SnO in P2₁2₁2₁ was studied in r2SCAN, where its mean energy of the longitudinal polar phonons equals 59 meV.
Within r2SCAN, GaBiTeO₆ in P312 is found to have a mean energy of the longitudinal polar phonons of 56 meV.
Mg₂C in Fm3̄m was studied in r2SCAN, where its mean energy of the longitudinal polar phonons equals 72 meV.
Within r2SCAN, FeSi₄P₄ in P1 is found to have a mean energy of the longitudinal polar phonons of 49 meV.
RuSi₄P₄ in P1 was studied in r2SCAN, where its mean energy of the longitudinal polar phonons equals 43 meV.
2H-MoTe₂ in P6₃/mmc was studied in r²SCAN+rVV10 and r²SCAN, where its mean energy of the longitudinal polar phonons equals 31 meV.
Within r²SCAN+rVV10 and r²SCAN, InSiSe3 in C2/m is found to have a mean energy of the longitudinal polar phonons of 18 meV.